With r2SCAN meta-GGA, we obtain for orthorhombic Ca2Mg2Au4AlGa in No. 21 (-4.5% (010) biaxial strain) a maximum first-shell Al–neighbour separation r_max of 2.828 angstrom and an ε_zz (z normal to the (010) plane) of 4.667 %. With r2SCAN meta-GGA, we obtain for orthorhombic InAl2N3 (indium aluminum nitride) in No. 44 (+2.4% (001) biaxial strain) a maximum first-shell Al–neighbour separation r_max of 1.930 angstrom and an ε_zz (z normal to the (001) plane) of -2.834 %. Calculations on Fe6Al3VSi2 in Cmmm (+0.8% uniaxial strain along [001]) with r2SCAN meta-GGA yield a maximum first-shell Al–neighbour separation r_max of 2.842 angstrom and a mean lateral strain ε_lat of -0.192 %. Calculations on monoclinic Al4SiGe3P4 in No. 8 (+1% (001) biaxial strain) with r2SCAN meta-GGA yield a maximum first-shell Al–neighbour separation r_max of 2.520 angstrom and an ε_zz (z normal to the (001) plane) of -0.529 %. With r2SCAN meta-GGA, we obtain for monoclinic Sc4AlGa3 intermetallic in No. 8 (under 10 GPa) a maximum first-shell Al–neighbour separation r_max of 2.971 angstrom and a relative volume change of -10.11 %. With r2SCAN meta-GGA, we obtain for monoclinic InAlB2N4 in No. 6 (-1.5% strain applied along the [001] axis) a maximum first-shell Al–neighbour separation r_max of 1.962 angstrom and a mean lateral strain ε_lat of 0.371 %. Calculations on monoclinic ScGaAl2N4 (scandium gallium aluminum nitride) in No. 8 (-1% strain applied along the [001] axis) with DFT (PBEsol) yield a maximum first-shell Al–neighbour separation r_max of 1.954 angstrom and a mean lateral strain ε_lat of 0.327 %. With r2SCAN meta-GGA, we obtain for orthorhombic Ga3AlN4 (gallium aluminum nitride) in No. 38 a maximum first-shell Al–neighbour separation r_max of 1.905 angstrom. With r2SCAN meta-GGA, we obtain for orthorhombic AlBNP in No. 25 a maximum first-shell Al–neighbour separation r_max of 1.910 angstrom. With r2SCAN meta-GGA, we obtain for orthorhombic Ru2PtAl3 intermetallic in No. 65 (under 4.5 GPa) a maximum first-shell Al–neighbour separation r_max of 3.042 angstrom and a relative volume change of -1.943 %. Calculations on orthorhombic MgCuAl intermetallic in No. 74 (under 15 GPa) with r2SCAN meta-GGA yield a maximum first-shell Al–neighbour separation r_max of 2.492 angstrom and a relative volume change of -11.85 %. With r2SCAN meta-GGA, we obtain for orthorhombic Al2In2N2PAs in No. 25 a maximum first-shell Al–neighbour separation r_max of 1.980 angstrom. Calculations on orthorhombic Rh3PtAl4 intermetallic in No. 47 (under 1.5 GPa) with r2SCAN meta-GGA yield a maximum first-shell Al–neighbour separation r_max of 3.186 angstrom and a relative volume change of -0.701 %. With r2SCAN meta-GGA, we obtain for orthorhombic GaAl2As3 (gallium aluminum arsenide) in No. 44 (under 1 GPa) a maximum first-shell Al–neighbour separation r_max of 2.447 angstrom and a relative volume change of -1.286 %. Calculations on orthorhombic In2Al2NP3 in No. 38 (-1.5% (001) biaxial strain) with r2SCAN meta-GGA yield a maximum first-shell Al–neighbour separation r_max of 1.940 angstrom and an ε_zz (z normal to the (001) plane) of 1.733 %. With r2SCAN meta-GGA, we obtain for In4AlN5 in Imm2 (+1.2% uniaxial strain along [010]) a maximum first-shell Al–neighbour separation r_max of 1.977 angstrom and a mean lateral strain ε_lat of -0.392 %. Calculations on orthorhombic ScIn2AlN4 (scandium indium aluminum nitride) in No. 38 (under 15 GPa) with r2SCAN meta-GGA yield a maximum first-shell Al–neighbour separation r_max of 1.924 angstrom and a relative volume change of -7.935 %. Calculations on orthorhombic AlNbO4 (aluminum niobium oxide) in No. 30 (+1.6% strain applied along the [100] axis) with HSE06 hybrid DFT yield a maximum first-shell Al–neighbour separation r_max of 1.991 angstrom and a mean lateral strain ε_lat of -0.391 %. With HSE06 hybrid DFT, we obtain for monoclinic Al4N3P in No. 6 (-1.5% (001) biaxial strain) a maximum first-shell Al–neighbour separation r_max of 2.034 angstrom and an ε_zz (z normal to the (001) plane) of 1.054 %. Calculations on orthorhombic Ta2AlCo5 intermetallic in No. 21 (+2.4% strain applied along the [100] axis) with r2SCAN meta-GGA yield a maximum first-shell Al–neighbour separation r_max of 2.750 angstrom and a mean lateral strain ε_lat of -0.563 %. With r2SCAN meta-GGA, we obtain for orthorhombic GaAlPSb in No. 25 (+3% (010) biaxial strain) a maximum first-shell Al–neighbour separation r_max of 2.674 angstrom and an ε_zz (z normal to the (010) plane) of -1.398 %. With r2SCAN meta-GGA, we obtain for orthorhombic Ga2Al3P3As2 in No. 44 (under 2 GPa) a maximum first-shell Al–neighbour separation r_max of 2.427 angstrom and a relative volume change of -2.266 %. With r2SCAN meta-GGA, we obtain for monoclinic SrAl4O7 (strontium aluminum oxide) in No. 15 (-1% strain applied along the [010] axis) a maximum first-shell Al–neighbour separation r_max of 1.810 angstrom and a mean lateral strain ε_lat of 0.252 %. Calculations on orthorhombic Al6P5As in No. 21 (+2.4% strain applied along the [010] axis) with r2SCAN meta-GGA yield a maximum first-shell Al–neighbour separation r_max of 2.441 angstrom and a mean lateral strain ε_lat of -0.757 %.